First-principles data

crystal; space group; case; functional; result
Cu3Ag intermetallic; P4/nmm; -; r²SCAN; "reflectance (450 nm) 63 %; reflectance (550 nm) 69 %; reflectance (633 nm) 77 %; reflectance (650 nm) 80 %"
potassium strontium beryllium chloride (K2SrBe2Cl8); R-3m; -; r²SCAN; mean electron mass 0.56 electron masses
Ca3RuGa3Ge2; P-62m; -; r²SCAN; "shear modulus 38.2 GPa; Young's modulus 97.0 GPa; Poisson ratio 0.27; density 5.31 g/cm³; hydrostatic bulk modulus 69.5 GPa; universal anisotropy index 0.63"
Ti6CO3N2; C2/m; -; r²SCAN; "nearest neighbours (Ti–C) 2.06 Å; nearest neighbours (Ti–N) 2.06 Å; nearest neighbours (Ti–O) 2.21 Å"
Hf3Zr3In2 intermetallic; Pmmm; -; r²SCAN; "nearest neighbours (Hf–In) 3.13 Å; nearest neighbours (Hf–Zr) 3.13 Å"
CeHBr2; P63/mmc; -; HSE06; calculated band gap 4.09 eV
SnH2I2; C2/m; 119Sn Mössbauer spectrum; r2SCAN+rVV10; "isomer shift against CaSnO3 or SnO2 (Sn) 3.56 mm/s; quadrupole splitting (Sn) 0.84 mm/s; field gradient Vzz (Sn) -9.82 ×10²¹ V/m²; field gradient's asymmetry (Sn) 0.48"
zirconium titanium antimonide (ZrTi3Sb2); Pmc21; 121Sb Mössbauer spectrum; r²SCAN; mean isomer shift against InSb 2.09 mm/s
potassium sodium manganese selenide (KNaMnSe3); P-1; -; r2SCAN+rVV10; site moments (Mn) 3.38 μB
Ta4VMn5 intermetallic; P4/mmm; -; r²SCAN; "states at Fermi level with spin-orbit coupling 0.39 per eV per atom; cohesive energy with spin-orbit coupling 5.20 eV/atom"
Mg5Zn2Ga5; C2/m; -; r²SCAN; "nearest neighbours (Zn–Ga) 2.51 Å; nearest neighbours (Ga–Ga) 2.65 Å; nearest neighbours (Mg–Ga) 2.83 Å; nearest neighbours (Mg–Zn) 2.87 Å"
C4H8Cl4NOP; P21/c; -; r2SCAN+rVV10; "mean Bader basin volume (C) 8.0 Å³; mean Bader basin volume (H) 6.0 Å³; mean Bader basin volume (P) 4.5 Å³; mean Bader basin volume (O) 18.5 Å³; mean Bader basin volume (N) 11.4 Å³; mean Bader basin volume (Cl) 29.2 Å³"